Relaxed structures from a DFT study of these cases:
- an O vacancy with 2 N in place of 2 O beside it near the interface of orthorhombic Hf0.5Zr0.5O2(100) on amorphous Al2O3
- an O vacancy near the interface of orthorhombic Hf0.5Zr0.5O2(100) on amorphous Al2O3

They can include metastable forms and reference structures, such as a clean host or a free molecule. Learned potentials proposed many of the starting structures, and made any amorphous part.

A periodic cell (Al54Hf25N2O178Zr25, charge +4), relaxed in r2SCAN:
284
Lattice="11.3069 0 0 0.0483 11.343 0 0 0 24.4208" pbc="T T T"
O 6.182 1.608 0.088
O 7.098 3.998 0.062
O 3.618 8.171 0.116
O 7.578 8.65 0.078
O 4.484 10.766 0.095
O 1.386 3.397 0.171
O 4.67 4.5 0.201
O 8.692 6.117 0.193
O 10.078 10.079 0.372
O 8.911 2.158 0.456
O 11.126 6.452 0.46
O 1.795 10.97 0.517
Zr 6.399 11.126 0.97
Zr 1.898 1.631 1.144
Zr 4.142 6.406 1.076
Zr 8.855 4.215 1.184
Zr 11.082 8.38 1.276
Hf 1.079 5.038 1.445
Hf 9.857 0.614 1.543
Hf 5.51 3.038 1.467
Hf 7.543 7.232 1.524
Hf 3.249 9.738 1.466
O 3.775 1.829 1.799
O 8.162 10.934 1.958
O 10.647 4.038 2.064
O 1.543 8.608 2.066
O 5.903 6.198 2.233
O 9.429 7.912 2.414
O 0.392 1.133 2.498
O 2.79 5.64 2.528
O 5.079 10.222 2.478
O 7.288 3.413 2.561
O 6.051 1.223 2.69
O 3.85 8.005 2.735
O 1.617 3.397 2.784
O 8.348 5.672 2.784
O 10.575 10.246 2.833
O 0.353 6.419 3.061
O 7.082 8.547 3.093
O 2.629 10.958 3.107
O 9.371 1.777 3.187
O 4.861 3.951 3.211
Zr 4.332 0.65 3.731
Zr 8.79 9.67 3.717
Zr 11.133 2.887 3.794
Zr 2.098 7.436 3.795
Zr 6.573 5.131 3.875
Hf 7.543 1.851 4.076
Hf 3.059 4.089 4.12
Hf 9.869 6.373 4.075
Hf 5.312 8.671 4.093
Hf 0.794 10.904 4.095
O 3.156 2.032 4.625
O 9.981 4.345 4.647
O 0.93 8.868 4.639
O 7.696 11.129 4.612
O 5.434 6.627 4.697
O 0.126 1.281 5.131
O 2.393 5.832 5.129
O 9.195 8.1 5.078
O 4.664 10.402 5.126
O 6.918 3.541 5.188
O 5.782 1.318 5.36
O 1.286 3.558 5.403
O 8.074 5.841 5.38
O 3.539 8.137 5.389
O 10.34 10.38 5.416
O 8.831 2.035 5.812
O 4.331 4.309 5.836
O 11.121 6.577 5.793
O 6.61 8.868 5.794
O 2.068 11.088 5.83
Zr 1.925 1.793 6.41
Zr 8.731 4.093 6.408
Zr 4.203 6.38 6.413
Zr 10.985 8.643 6.392
Zr 6.485 10.919 6.384
Hf 9.961 0.623 6.72
Hf 5.471 2.887 6.734
Hf 0.958 5.157 6.713
Hf 7.743 7.437 6.701
Hf 3.237 9.714 6.745
O 3.768 1.725 7.289
O 10.565 4.021 7.298
O 6.051 6.289 7.265
O 1.515 8.601 7.301
O 8.297 10.83 7.294
O 0.43 1.119 7.744
O 2.72 5.67 7.724
O 9.5 7.955 7.733
O 7.234 3.43 7.768
O 5.03 10.217 7.806
O 6.129 1.171 8.022
O 1.594 3.403 8.04
O 8.422 5.682 7.987
O 3.887 7.973 8.034
O 10.619 10.214 8.042
O 9.374 1.801 8.462
O 4.877 4.01 8.488
O 0.376 6.305 8.451
O 7.138 8.535 8.462
O 2.658 10.817 8.514
Zr 4.367 0.608 9.033
Zr 11.082 2.886 9.031
Zr 6.594 5.181 9.005
Zr 2.089 7.425 9.016
Zr 8.809 9.738 9.068
Hf 3.068 4.044 9.337
Hf 9.876 6.393 9.302
Hf 0.792 10.809 9.312
Hf 7.57 1.912 9.38
Hf 5.359 8.628 9.402
O 3.179 2.008 9.915
O 5.398 6.592 9.903
O 0.888 8.81 9.945
O 7.724 11.239 9.946
O 10.051 4.388 9.992
O 0.139 1.205 10.318
O 2.445 5.768 10.257
O 9.283 8.111 10.346
O 6.976 3.627 10.374
O 8.068 5.903 10.54
O 4.718 10.364 10.519
O 5.721 1.391 10.7
O 1.284 3.516 10.709
O 3.499 8.101 10.71
O 10.299 10.427 10.693
O 6.815 8.981 11.031
O 8.876 2.105 11.133
O 4.346 4.288 11.238
O 11.067 6.624 11.213
O 2.059 10.941 11.201
Zr 1.876 1.603 11.496
Zr 4.068 6.298 11.618
Zr 8.616 4.194 11.655
Zr 10.954 8.71 11.686
Zr 6.537 10.954 11.676
Hf 7.866 7.436 11.844
Hf 0.783 5.075 11.9
Hf 10.018 0.739 12.068
Hf 3.352 9.626 12.092
Hf 5.331 2.777 12.214
O 5.912 7.014 12.446
O 3.417 1.967 12.734
O 10.424 4.167 12.677
O 2.318 6.019 12.733
O 8.424 10.909 12.691
O 1.401 8.626 12.84
O 0.408 1.655 12.927
O 7.1 3.425 12.994
O 8.193 5.775 13.132
O 6.109 0.985 13.219
N 9.327 8.191 13.177
O 5.203 9.956 13.192
O 10.896 10.392 13.333
O 3.716 7.792 13.539
O 9.453 1.991 13.869
Al 10.975 3 13.942
O 1.362 3.91 13.864
O 2.839 10.505 13.895
Al 5.389 7.547 14.01
Al 9.217 9.894 14.01
Al 2.865 2.898 14.144
O 4.405 3.771 14.105
Al 2.01 7.196 14.091
Al 1.18 9.939 14.244
Al 7.94 2.701 14.349
O 0.258 6.413 14.516
Al 6.49 0.265 14.796
Al 7.654 5.657 14.808
O 5.861 5.995 14.839
Al 10.076 7.409 14.753
Al 4.27 10.041 14.899
O 7.894 10.443 15.187
Al 4.407 5.052 15.258
O 1.588 8.454 15.341
O 8.123 4.093 15.439
Al 0.965 4.975 15.418
O 2.746 5.795 15.355
N 5.558 8.674 15.419
O 7.109 1.722 15.484
O 10.152 9.072 15.52
O 2.351 2.207 15.581
O 10.828 3.858 15.59
O 8.817 6.642 15.745
O 0.849 11.001 15.692
O 5.078 0.013 15.786
Al 1.683 0.973 16.504
O 3.412 9.805 16.479
Al 9.409 3.936 16.678
Al 11.154 9.954 16.684
Al 8.352 10.246 16.922
O 4.437 4.807 16.997
Al 2.29 8.588 16.971
Al 6.255 8.157 17.097
Al 7.379 1.919 17.183
O 1.19 5.189 17.25
O 9.125 2.287 17.287
O 6.674 6.43 17.448
O 7.959 8.618 17.429
Al 2.934 5.598 17.547
O 9.915 10.893 17.484
Al 4.436 10.96 17.472
O 7.374 0.212 17.715
Al 8.611 6.858 17.701
O 2.817 0.512 17.795
O 0.536 1.429 17.776
O 3.143 7.322 17.798
O 6.516 3.196 17.858
Al 5.963 4.821 17.917
O 0.85 9.158 17.889
O 9.042 5.052 17.994
O 5.39 9.387 17.984
Al 10.179 1.196 18.207
O 10.388 7.13 18.26
Al 0.243 5.812 18.613
O 5.126 0.329 18.953
Al 1.698 1.042 19.169
Al 0.1 8.305 19.323
Al 6.945 0.061 19.437
O 3.141 5.308 19.351
O 1.255 6.949 19.524
O 5.899 4.895 19.679
O 8.028 6.771 19.72
Al 5.021 9.161 19.661
O 10.201 2.067 19.783
O 1.712 2.793 19.773
O 10.878 4.696 19.798
Al 3.1 7.195 19.805
Al 9.079 5.101 19.947
O 5.029 7.428 19.896
O 3.252 9.148 19.869
O 0.565 11.166 19.984
O 8.767 0.118 20.057
O 9.877 8.877 20.134
O 6.826 1.602 20.337
O 8.145 3.67 20.329
Al 3.073 3.84 20.281
Al 6.351 6.414 20.345
Al 4.503 1.051 20.431
O 4.478 2.807 20.35
Al 0.106 3.148 20.413
O 6.402 10.024 20.378
O 2.83 0.491 20.466
Al 6.283 3.339 20.488
Al 8.608 1.911 20.642
Al 2.089 10.215 20.745
Al 10.271 10.577 20.651
O 0.863 8.906 20.978
Al 8.931 7.691 21.129
O 9.343 5.958 21.573
O 3.063 7.146 21.826
O 5.016 0.303 21.981
O 2.528 4.274 21.961
O 7.761 8.707 22.011
O 0.217 2.738 22.128
O 6.471 6.239 22.086
Al 6.32 10.317 22.128
O 6.271 3.505 22.292
O 8.745 2.038 22.399
O 0.467 6.336 22.447
Al 0.279 8.107 22.414
O 2.787 10.086 22.429
O 10.326 10.552 22.406
Al 2.14 5.879 22.643
O 5.315 8.887 22.564
Al 3.611 8.545 22.808
Al 1.788 2.963 22.927
O 9.869 7.974 22.871
Al 3.647 0.139 23.108
Al 6.616 7.776 23.105
Al 10.075 5.965 23.292
O 2.718 1.581 23.397
Al 7.337 2.484 23.446
Al 10.189 2.454 23.408
Al 6.049 4.976 23.395
Al 8.862 9.583 23.398
O 7.442 10.861 23.409
O 10.018 4.199 23.781
O 0.799 8.919 23.848
Al 0.258 10.685 23.818
O 11.126 1.099 24.248
O 5.948 6.674 24.338
O 2.387 5.833 24.39

A periodic cell (Al54Hf25N2O178Zr25, charge +4), relaxed in r2SCAN:
284
Lattice="11.3069 0 0 0.0483 11.343 0 0 0 24.4208" pbc="T T T"
O 6.192 1.582 0.096
O 7.107 3.978 0.062
O 3.632 8.159 0.115
O 7.559 8.656 0.095
O 4.49 10.748 0.094
O 1.418 3.383 0.183
O 4.678 4.479 0.203
O 8.696 6.111 0.206
O 8.911 2.148 0.449
O 10.081 10.074 0.377
O 11.151 6.449 0.471
O 1.798 10.964 0.523
Zr 6.409 11.093 0.947
Zr 4.153 6.387 1.066
Zr 1.905 1.612 1.153
Zr 8.855 4.217 1.182
Zr 11.084 8.363 1.268
Hf 1.087 5.031 1.434
Hf 9.857 0.612 1.546
Hf 5.52 3.024 1.465
Hf 7.54 7.226 1.522
Hf 3.249 9.727 1.465
O 3.78 1.818 1.814
O 8.161 10.931 1.962
O 10.65 4.038 2.067
O 1.537 8.612 2.072
O 5.901 6.2 2.237
O 9.426 7.916 2.418
O 0.389 1.136 2.506
O 2.786 5.642 2.524
O 5.074 10.218 2.484
O 7.284 3.413 2.565
O 6.054 1.215 2.695
O 3.844 8.005 2.743
O 1.615 3.397 2.797
O 8.344 5.67 2.796
O 10.569 10.254 2.846
O 0.347 6.423 3.072
O 7.076 8.543 3.109
O 2.624 10.961 3.107
O 9.365 1.779 3.189
O 4.856 3.95 3.209
Zr 4.328 0.656 3.723
Zr 8.779 9.676 3.716
Zr 11.123 2.898 3.792
Zr 2.09 7.439 3.793
Zr 6.56 5.14 3.871
Hf 7.534 1.855 4.072
Hf 3.054 4.096 4.117
Hf 9.859 6.387 4.073
Hf 5.302 8.676 4.095
Hf 0.789 10.911 4.097
O 3.15 2.038 4.636
O 7.686 11.133 4.626
O 9.97 4.357 4.653
O 5.425 6.636 4.711
O 0.929 8.876 4.659
O 0.119 1.29 5.138
O 2.384 5.837 5.132
O 9.186 8.111 5.088
O 4.655 10.411 5.139
O 6.908 3.547 5.191
O 5.769 1.329 5.363
O 1.274 3.571 5.411
O 8.056 5.857 5.391
O 3.521 8.148 5.401
O 10.332 10.389 5.425
O 8.827 2.05 5.81
O 4.322 4.32 5.84
O 11.111 6.592 5.802
O 6.589 8.879 5.82
O 2.06 11.1 5.839
Zr 1.923 1.807 6.406
Zr 8.71 4.108 6.4
Zr 4.2 6.392 6.408
Zr 10.973 8.651 6.391
Zr 6.46 10.933 6.388
Hf 9.949 0.643 6.707
Hf 5.459 2.897 6.736
Hf 0.942 5.171 6.71
Hf 7.715 7.447 6.713
Hf 3.225 9.726 6.757
O 3.752 1.754 7.307
O 10.542 4.057 7.298
O 6.034 6.309 7.294
O 8.291 10.849 7.293
O 1.496 8.62 7.353
O 2.697 5.695 7.729
O 9.472 7.973 7.745
O 0.414 1.139 7.757
O 7.222 3.434 7.774
O 5.004 10.234 7.835
O 6.105 1.175 8.019
O 1.573 3.429 8.046
O 8.396 5.693 8.001
O 3.893 7.972 8.034
O 10.633 10.197 8.047
O 9.354 1.806 8.459
O 4.865 4.047 8.489
O 0.346 6.355 8.47
O 7.121 8.562 8.507
O 2.63 10.856 8.509
Zr 11.049 2.93 9.025
Zr 6.583 5.19 9.022
Zr 2.096 7.421 9.002
Zr 8.807 9.757 9.028
Zr 4.331 0.624 9.053
Hf 3.056 4.074 9.335
Hf 9.833 6.399 9.315
Hf 0.755 10.933 9.308
Hf 7.545 1.923 9.37
Hf 5.335 8.652 9.44
O 3.169 2.061 9.929
O 7.67 11.215 9.948
O 10.015 4.402 9.996
O 5.473 6.615 9.988
O 1.162 8.945 10.198
O 0.063 1.303 10.337
O 2.43 5.783 10.273
O 6.949 3.631 10.381
O 9.19 8.129 10.36
O 8.063 5.891 10.58
O 3.548 8.03 10.615
O 4.617 10.365 10.591
O 10.27 10.451 10.646
O 5.706 1.405 10.659
O 1.254 3.586 10.711
O 8.813 2.097 11.13
O 1.945 11.153 11.095
O 4.344 4.314 11.247
O 11.044 6.683 11.179
O 6.678 8.965 11.191
Zr 1.845 1.75 11.535
Zr 6.516 10.976 11.646
Zr 8.593 4.17 11.685
Zr 4.098 6.296 11.664
Zr 10.748 8.732 11.703
Hf 2.754 9.479 11.758
Hf 0.774 5.156 11.899
Hf 7.778 7.377 11.916
Hf 9.991 0.778 12.088
Hf 5.326 2.756 12.193
O 5.851 7.011 12.645
O 10.438 4.209 12.669
O 2.317 6.078 12.733
O 8.364 10.952 12.708
O 3.401 2.074 12.762
O 0.389 1.687 12.948
O 1.187 8.613 12.858
O 7.069 3.366 13.004
O 5.938 0.931 13.172
O 8.157 5.711 13.154
N 9.253 8.199 13.186
O 3.593 8.038 13.331
O 10.815 10.45 13.315
O 2.678 10.604 13.618
O 9.452 2.04 13.824
Al 5.258 8.175 13.815
Al 10.979 3.04 13.943
O 1.373 3.954 13.895
O 5.455 9.918 13.885
Al 9.153 9.901 14.017
O 4.405 3.91 14.142
Al 1.996 7.249 14.086
Al 2.893 2.982 14.193
Al 1.073 9.991 14.228
Al 7.917 2.651 14.353
O 0.248 6.433 14.495
Al 6.407 0.094 14.73
Al 10.07 7.424 14.742
Al 3.97 10.536 14.793
Al 7.77 5.613 14.854
O 5.984 6.021 15.103
O 7.863 10.343 15.221
Al 4.37 5.184 15.294
O 2.735 5.923 15.324
O 1.566 8.516 15.299
O 7.152 1.554 15.401
Al 0.945 5.02 15.422
N 5.744 7.437 15.427
O 2.368 2.139 15.548
O 8.133 4.017 15.477
O 10.184 9.072 15.48
O 10.838 3.847 15.603
O 0.82 11.031 15.687
O 4.972 0.227 15.801
O 8.901 6.59 15.779
O 3.421 9.841 16.309
Al 1.623 1.003 16.544
Al 9.438 3.836 16.722
Al 11.145 9.95 16.683
Al 2.325 8.633 16.905
Al 8.303 10.145 16.94
O 4.4 4.847 17.016
Al 7.351 1.821 17.105
O 1.205 5.197 17.247
Al 6.262 7.895 17.18
O 9.091 2.197 17.325
Al 4.395 10.964 17.409
O 7.94 8.5 17.451
O 9.871 10.811 17.493
Al 2.921 5.633 17.617
O 6.796 6.233 17.584
O 7.314 0.133 17.698
Al 8.674 6.782 17.741
O 2.782 0.513 17.808
O 0.464 1.392 17.813
O 6.449 3.076 17.784
O 3.147 7.363 17.779
O 5.392 9.304 17.77
Al 5.936 4.695 17.936
O 0.889 9.174 17.863
O 9.217 4.998 18.026
Al 10.107 1.095 18.319
O 10.42 7.158 18.254
Al 0.218 5.801 18.609
O 5.07 0.098 19.009
Al 1.677 1.038 19.181
Al 0.135 8.314 19.306
Al 6.982 0.033 19.427
O 3.174 5.328 19.385
O 1.294 6.951 19.478
Al 5.074 9.248 19.513
O 5.866 4.834 19.696
O 8.087 6.714 19.749
O 10.228 2.129 19.813
O 1.733 2.804 19.756
Al 3.15 7.237 19.811
O 5.11 7.474 19.78
O 3.304 9.164 19.842
O 8.867 0.165 19.929
O 10.932 4.741 19.888
Al 9.116 5.073 20.018
O 0.56 11.143 19.98
O 9.902 8.857 20.156
O 6.847 1.562 20.312
O 4.486 2.745 20.324
O 8.125 3.67 20.331
Al 3.108 3.828 20.279
Al 6.365 6.383 20.298
O 6.521 9.951 20.329
Al 4.484 0.991 20.42
Al 0.149 3.171 20.442
O 2.8 0.496 20.493
Al 6.281 3.298 20.523
Al 8.632 1.946 20.632
Al 2.117 10.198 20.741
Al 10.293 10.555 20.657
O 0.903 8.884 20.97
Al 8.961 7.661 21.155
O 9.35 5.936 21.633
O 3.108 7.14 21.802
O 5.038 0.238 21.945
O 2.57 4.259 21.962
O 7.785 8.669 22.034
O 0.26 2.735 22.149
O 6.441 6.212 22.054
Al 6.359 10.257 22.085
O 6.266 3.454 22.312
O 8.767 2.03 22.392
O 0.501 6.338 22.442
Al 0.302 8.103 22.416
O 2.81 10.066 22.424
O 10.324 10.548 22.406
Al 2.171 5.874 22.624
O 5.34 8.863 22.558
Al 3.642 8.534 22.804
Al 1.834 2.954 22.941
O 9.898 7.968 22.897
Al 3.676 0.118 23.095
Al 6.622 7.739 23.095
Al 10.101 5.963 23.322
O 2.758 1.565 23.404
Al 10.21 2.451 23.407
Al 6.053 4.948 23.384
Al 8.865 9.565 23.408
O 7.454 10.848 23.378
Al 7.362 2.454 23.462
O 10.047 4.192 23.802
O 0.814 8.925 23.849
Al 0.258 10.68 23.823
O 11.134 1.094 24.256
O 5.962 6.644 24.328
O 2.408 5.818 24.374

A periodic cell (Al54Hf25N2O178Zr25, charge +3, net moment 1 μB), relaxed in r2SCAN:
284
Lattice="11.3069 0 0 0.0483 11.343 0 0 0 24.4208" pbc="T T T"
O 6.191 1.598 0.09
O 7.104 3.968 0.079
O 8.63 6.115 0.15
O 3.635 8.191 0.113
O 7.576 8.669 0.072
O 4.506 10.774 0.101
O 1.393 3.415 0.173
O 4.693 4.489 0.208
O 10.082 10.095 0.367
O 8.94 2.175 0.467
O 11.134 6.469 0.502
O 1.814 11.006 0.524
Zr 4.144 6.39 1.046
Zr 6.409 11.116 0.952
Zr 1.897 1.654 1.148
Zr 8.859 4.263 1.15
Zr 11.084 8.335 1.247
Hf 5.526 3.051 1.449
Hf 1.069 5.076 1.41
Hf 9.853 0.625 1.534
Hf 7.54 7.217 1.484
Hf 3.235 9.74 1.453
O 3.776 1.822 1.806
O 8.161 10.94 1.961
O 10.641 4.052 2.078
O 1.532 8.621 2.078
O 5.911 6.177 2.219
O 9.414 7.926 2.408
O 0.382 1.143 2.494
O 2.775 5.648 2.529
O 5.06 10.227 2.478
O 7.286 3.418 2.575
O 6.053 1.216 2.693
O 3.842 8.002 2.726
O 1.611 3.394 2.78
O 8.347 5.676 2.782
O 10.553 10.268 2.846
O 0.345 6.428 3.089
O 7.058 8.55 3.08
O 2.613 10.956 3.117
O 9.361 1.767 3.206
O 4.848 3.94 3.216
Zr 4.317 0.657 3.704
Zr 8.765 9.671 3.683
Zr 11.115 2.899 3.771
Zr 6.56 5.136 3.848
Zr 2.087 7.44 3.774
Hf 7.527 1.855 4.063
Hf 3.041 4.091 4.099
Hf 9.851 6.378 4.053
Hf 5.293 8.67 4.064
Hf 0.772 10.905 4.079
O 3.127 2.028 4.626
O 7.672 11.126 4.617
O 9.961 4.344 4.667
O 5.405 6.623 4.703
O 0.909 8.87 4.651
O 0.103 1.283 5.134
O 2.37 5.829 5.133
O 9.171 8.098 5.063
O 4.637 10.4 5.116
O 6.893 3.54 5.201
O 5.755 1.317 5.36
O 1.254 3.563 5.4
O 8.041 5.84 5.366
O 3.504 8.137 5.377
O 10.31 10.384 5.425
O 8.802 2.033 5.834
O 11.087 6.573 5.811
O 6.581 8.869 5.784
O 2.031 11.091 5.838
O 4.295 4.295 5.852
Zr 1.897 1.794 6.384
Zr 8.697 4.092 6.389
Zr 4.168 6.371 6.382
Zr 10.949 8.642 6.369
Zr 6.455 10.913 6.355
Hf 9.936 0.62 6.711
Hf 5.449 2.876 6.726
Hf 0.923 5.152 6.7
Hf 7.704 7.431 6.667
Hf 3.198 9.707 6.714
O 3.739 1.709 7.278
O 10.527 4.021 7.328
O 6.012 6.276 7.275
O 1.467 8.603 7.317
O 8.262 10.839 7.299
O 2.678 5.662 7.733
O 9.453 7.949 7.703
O 0.398 1.116 7.76
O 7.204 3.417 7.796
O 4.981 10.209 7.782
O 6.101 1.158 8.039
O 1.563 3.393 8.033
O 8.386 5.667 7.961
O 3.831 7.952 8
O 10.581 10.206 8.05
O 7.09 8.535 8.429
O 9.341 1.79 8.5
O 4.835 3.984 8.504
O 0.335 6.301 8.476
O 2.613 10.797 8.515
Zr 4.32 0.6 9.005
Zr 11.057 2.875 9.023
Zr 6.534 5.164 8.983
Zr 2.044 7.42 8.995
Zr 8.758 9.734 9.036
Hf 3.017 4.049 9.324
Hf 9.812 6.387 9.26
Hf 5.29 8.618 9.343
Hf 0.754 10.806 9.307
Hf 7.537 1.879 9.405
O 3.13 2.002 9.892
O 5.344 6.577 9.9
O 10.07 4.396 10.048
O 0.828 8.795 9.978
O 7.689 11.218 9.987
O 0.104 1.196 10.347
O 2.369 5.758 10.265
O 9.222 8.091 10.278
O 6.903 3.585 10.435
O 8.01 5.856 10.466
O 4.63 10.36 10.476
O 5.644 1.361 10.726
O 1.256 3.491 10.706
O 3.429 8.091 10.692
O 10.276 10.422 10.704
O 6.654 8.959 10.943
O 8.851 2.074 11.19
O 2.004 10.938 11.21
O 4.294 4.285 11.267
O 10.93 6.638 11.325
Zr 1.896 1.601 11.493
Zr 8.599 4.227 11.65
Zr 3.954 6.309 11.634
Hf 7.688 7.432 11.713
Zr 10.913 8.697 11.673
Zr 6.392 10.901 11.66
Hf 0.688 5.037 11.883
Hf 10.06 0.713 12.046
Hf 3.287 9.611 12.093
Hf 5.382 2.833 12.168
O 5.827 6.951 12.426
O 8.402 10.384 12.643
O 3.463 1.919 12.721
O 10.364 4.129 12.742
O 2.173 6.022 12.731
N 8.806 8.852 12.847
O 0.396 1.627 12.911
O 1.32 8.6 12.893
O 7.114 3.53 13.015
O 8.284 5.967 13.054
O 5.085 10.007 13.1
O 6.454 0.958 13.2
O 10.874 10.402 13.408
O 3.688 7.708 13.528
O 1.363 3.857 13.812
O 9.436 1.877 13.875
O 2.801 10.473 13.904
Al 10.959 2.937 13.963
Al 5.367 7.455 14.022
Al 2.896 2.872 14.115
O 4.453 3.711 14.097
Al 1.996 7.131 14.16
Al 7.938 2.681 14.313
Al 1.168 9.907 14.288
Al 9.339 9.874 14.262
Al 7.769 5.686 14.716
Al 6.583 0.315 14.845
O 5.937 5.93 14.825
O 0.312 6.334 14.812
Al 4.292 10.065 14.879
O 8.256 4.111 15.348
Al 4.492 4.978 15.27
O 2.825 5.713 15.33
O 8.03 10.559 15.283
O 1.604 8.425 15.399
N 5.588 8.648 15.364
O 7.084 1.816 15.528
Al 1.077 4.809 15.463
O 2.318 2.294 15.592
O 10.894 3.74 15.639
O 10.275 9.031 15.606
O 5.119 0.041 15.739
O 0.863 11.042 15.705
O 8.781 6.687 15.766
Al 10.465 7.243 15.821
Al 1.687 1.032 16.528
O 3.414 9.887 16.451
Al 9.433 3.904 16.688
Al 11.213 10.056 16.774
O 4.478 4.784 17.015
Al 2.376 8.643 16.988
Al 8.336 10.278 17.031
Al 6.229 8.186 17.068
Al 7.383 1.959 17.221
O 9.129 2.28 17.342
O 1.302 5.098 17.277
O 7.945 8.627 17.433
Al 4.434 11.023 17.449
O 6.629 6.465 17.474
O 9.915 10.893 17.544
Al 3.004 5.606 17.563
O 10.512 7.057 17.639
O 7.35 0.252 17.737
Al 8.49 6.808 17.694
O 2.841 0.62 17.803
O 0.51 1.403 17.805
O 3.203 7.338 17.777
O 6.522 3.222 17.89
O 0.935 9.227 17.92
O 5.396 9.436 17.945
Al 5.982 4.835 17.954
O 9.011 5.047 17.983
Al 10.155 1.193 18.316
Al 0.284 5.859 18.511
O 5.118 0.343 18.97
Al 1.715 1.088 19.179
O 3.184 5.367 19.377
O 1.235 7.003 19.45
Al 6.932 0.115 19.453
Al 0.349 8.5 19.461
Al 5.057 9.23 19.635
O 10.899 4.779 19.725
O 5.937 4.945 19.705
O 8.114 6.799 19.669
O 10.262 2.133 19.839
O 1.738 2.853 19.757
Al 3.165 7.223 19.822
O 3.276 9.191 19.85
O 5.086 7.492 19.881
O 8.846 0.181 19.97
Al 9.095 5.107 19.982
O 0.596 11.128 19.977
O 10.002 8.838 20.071
O 4.515 2.848 20.333
O 8.168 3.688 20.328
Al 3.113 3.879 20.289
Al 6.406 6.471 20.345
Al 4.519 1.098 20.439
O 6.86 1.624 20.363
Al 0.148 3.251 20.42
O 6.461 10.048 20.361
O 2.835 0.556 20.49
Al 6.33 3.38 20.515
Al 8.646 1.976 20.661
Al 10.284 10.593 20.651
Al 2.166 10.272 20.801
O 0.985 8.936 21.084
Al 9.023 7.691 21.162
O 9.368 5.971 21.573
O 3.11 7.169 21.808
O 5.049 0.325 21.97
O 2.572 4.299 21.961
O 7.817 8.711 21.992
O 0.253 2.805 22.128
O 6.515 6.254 22.073
Al 6.358 10.329 22.115
O 6.285 3.514 22.308
O 8.773 2.048 22.413
O 0.519 6.342 22.436
O 2.869 10.122 22.446
O 10.326 10.557 22.392
Al 0.344 8.094 22.48
O 5.361 8.901 22.542
Al 2.181 5.903 22.652
Al 3.663 8.565 22.814
Al 1.824 2.999 22.936
O 9.923 7.984 22.879
Al 3.7 0.181 23.128
Al 6.655 7.779 23.092
Al 10.088 5.992 23.308
O 2.755 1.615 23.397
Al 7.346 2.482 23.444
Al 10.214 2.481 23.414
Al 6.079 4.985 23.408
Al 8.872 9.593 23.398
O 7.467 10.882 23.39
O 10.051 4.223 23.792
Al 0.264 10.693 23.832
O 0.844 8.957 23.878
O 11.145 1.112 24.233
O 5.923 6.696 24.31
O 2.422 5.846 24.383
